Calculated properties

Formula; Case; Theory; Remark; Quadrupole coupling C_Q of ²H [MHz]; Field-gradient asymmetry η
non-crystalline In-Zn oxide of metal composition In:Zn = 2:1; "H atom (neighbours Zn at 1.74 Å (which has 4 O), In at 2.15 Å (4 O), In at 2.21 Å (4 O); nearest O at 2.53 and 2.56 Å) at an O vacancy holding one H (charge +1; as H on metal; the missing O was bonded to 4 In and 1 Zn; nearest metals Zn at 2.1 Å, In at 2.3 Å, In at 2.3 Å, In at 2.5 Å and In at 2.7 Å)"; HSE06 on r²SCAN geometries; "such values missed their lab check, which had only other elements; a learned potential made the glass"; 0.023; 0.61
non-crystalline Ga-Zn oxide of metal composition Ga:Zn = 2:1; "H atom (neighbours Zn at 1.72 Å (which has 3 O), Zn at 1.73 Å (3 O); nearest O at 2.65 and 2.85 Å) at interstitial H (charge -1; as H on metal; nearest metals Zn at 1.7 Å, Zn at 1.7 Å, Ga at 2.5 Å, Ga at 3.1 Å and Ga at 3.3 Å)"; LAK on r²SCAN geometries; "such values missed their lab check, which had only other elements; a learned potential made the glass; usually not the lowest form at this charge; includes a lasting rearrangement of the glass"; 0.052; 0.60
amorphous phase of In-Ga-Zn-O with 5:1:6 cation stoichiometry; "H atom (neighbours Zn at 1.66 Å (which has 3 O), Zn at 1.79 Å (4 O); nearest O at 2.59 and 2.77 Å) at interstitial H (charge -1; as H on metal; nearest metals Zn at 1.7 Å, Zn at 1.8 Å, Zn at 2.9 Å, Zn at 2.9 Å and In at 3.1 Å)"; LAK on r²SCAN geometries; "such values missed their lab check, which had only other elements; a learned potential made the glass; usually not the lowest form at this charge"; 0.060; 0.30
non-crystalline In-Ga oxide of metal composition In:Ga = 1:2; "H atom (of a hydroxyl; nearest O at 0.984 and 1.80 Å; its O has Ga at 1.88 Å (which has 4 O), Ga at 1.91 Å (5 O)) at interstitial H (charge +1; as a hydroxyl; nearest metals Ga at 2.6 Å, Ga at 2.6 Å, Ga at 2.7 Å, Ga at 3.1 Å and In at 3.3 Å)"; LAK on r²SCAN geometries; "such values missed their lab check, which had only other elements; a learned potential made the glass; includes a lasting rearrangement of the glass"; 0.231; 0.09